Calculations on the tantalum ruthenium germanide TaRuGe (P-6m2) with DFT (PBEsol) yield a Debye characteristic temperature from elastic data of 365.0 K. Calculations on YTaN2O (Ima2) with MACE-MPA-0 (machine-learned potential) yield a Debye characteristic temperature from elastic data of 500.6 K. Calculations on Ba4CaO5 (I4/m) with r2SCAN meta-GGA yield a Debye characteristic temperature from elastic data of 326.3 K. Calculations on RbAsF4 (C2) with DFT (PBEsol) yield a Debye characteristic temperature from elastic data of 150.3 K. With vdW-DF2, we obtain for KCuH3 (I4/mmm) a Debye characteristic temperature from elastic data of 325.6 K. Calculations on FeCoMn intermetallic (Pnma) with r2SCAN meta-GGA yield a Debye characteristic temperature from elastic data of 678.4 K. Calculations on the calcium lead sulfide CaPb2S3 (P-3m1) with WC yield a Debye characteristic temperature from elastic data of 269.9 K. Calculations on LuGeSi (Cmcm) with HSE06 hybrid DFT yield a Debye characteristic temperature from elastic data of 335.0 K.